DFT results

SiC (Cmmm), at 3 GPa | r2SCAN+D3(BJ) | maximum first-shell bond length around carbon 1.367 Å | ΔV/V_0 -2.707 %
TaNbCuAl3 (R3m), -2% uniaxial strain along [1-100] | PET-MAD-S 1.6 (machine-learned potential) | ΔE vs. the undeformed cell 5.152 meV atom⁻¹ | tension-positive uniaxial stress -5.694 GPa
platinum cobalt silicide PtCoSi (P4/nmm) | DFT (PBEsol) | cell volume per atom 12.5 Å³/atom
barium strontium telluride BaSrTe2 (R3m) | DFT (PBEsol) | θ_D^el 181.1 K
CsRbTe (P4/nmm), -1.5% biaxial strain in the (001) plane | r2SCAN meta-GGA | ΔE vs. the undeformed cell 1.522 meV atom⁻¹ | average in-plane stress (tensile positive) -0.293 GPa
barium ruthenium iridium arsenide BaRuIrAs2 (I-4m2) | PET-OMAD-S (machine-learned potential) | heat of formation -0.67 eV/atom
La-Ti-Rh-Zn compound LaTiRh2Zn (I-4m2) | OFR2 | heat of formation -0.63 eV/atom
lithium lanthanum ruthenium oxide LiLa2RuO6 (C2/m) | BLYP (remark: not the ground state; doubtful: it includes the strain energy of another functional's geometry) | heat of formation -2.67 eV/atom
AlGa4AsP4 (R3m) | r2SCAN meta-GGA | heat of formation -0.55 eV/atom
magnesium zirconium nitride MgZr3N (Pmmm) | r2SCAN meta-GGA (remark: without LO-TO splitting) | highest phonon wavenumber at q = 0 (without LO–TO splitting) 564 cm-1
Co-In compound CoIn2 (I4/mcm) | SevenNet-0 (machine-learned potential) | polycrystalline shear modulus in the Voigt-Reuss-Hill approximation 18.77 GPa | VRH Young's modulus 50.93 GPa | elastic modulus C11 97.33 GPa | elastic modulus C12 52.35 GPa | elastic modulus C13 44.22 GPa | elastic modulus C33 69.25 GPa
Ca3Sn2PbSe6 (C2/m) | MS-PBEl | mixing energy relative to CaPbSe2 and CaSnSe2 in the P4/mmm structure 0.702 meV atom⁻¹
La-Pt-Pd compound La2PtPd (Fm-3m) | DFT (PBEsol) | density of electronic states g(E) within roughly 0.2 eV on either side of the Fermi level 0.809 states/eV per atom | average electron speed at the Fermi level 5.348 10⁵ m/s | polycrystalline shear modulus in the Voigt-Reuss-Hill approximation 17.24 GPa | VRH Young's modulus 48.55 GPa | elastic modulus C11 119.4 GPa | elastic modulus C12 72.43 GPa
yttrium silver phosphide YAgP (P-6m2) | DFT (PBEsol) | elastic modulus C13 53.04 GPa | elastic modulus C33 139.4 GPa | elastic modulus C44 57.97 GPa | ħω_p (directional average) 4.000 eV | ħω_p,ab 3.966 eV | c-axis Drude plasma frequency 4.067 eV
magnesium indium selenide (I-42m), (110) in-plane biaxial strain of +1.6% | HISS | calculated minimum direct energy gap 2.332 eV | ΔE vs. the undeformed cell 3.218 meV atom⁻¹ | average in-plane stress (tensile positive) 1.111 GPa
Hf-Rh-Zn-Al compound HfRh4Zn2Al (P4/mmm) | TM | heat of formation -0.84 eV/atom
SnGe7Si4 (P1), (001) in-plane biaxial strain of -0.8% | r2SCAN meta-GGA | ΔE vs. the undeformed cell 1.722 meV atom⁻¹ | average in-plane stress (tensile positive) -1.540 GPa
IrRh3P4S4 (R3) | WC (remark: doubtful: it includes the strain energy of another functional's geometry) | heat of formation -0.84 eV/atom
Mg2Cu3Si (R-3m) | HSE06 hybrid DFT | lowest optical-branch frequency at the BZ center (negative for an imaginary mode) 95.51 cm-1
Y2RhGe (Amm2) | HSE06 hybrid DFT | bulk elastic modulus 89 GPa
zirconium titanium silicide ZrTiSi (P4/nmm) | r2SCAN meta-GGA | heat of formation -0.83 eV/atom
Ba4PBiO (I4mm) | HSEsol | θ_D^el 191.7 K
BiAgOTe (P4/nmm), [001]–[110] shear strain: +0.75% | DFT (PBEsol) (remark: doubtful: the gap is so narrow that the bands may be crossed or inverted) | calculated bandgap 0.05 eV
PbGe2Te3 (Cm) | DFT-LDA (remark: doubtful: it includes the strain energy of another functional's geometry) | heat of formation -0.15 eV/atom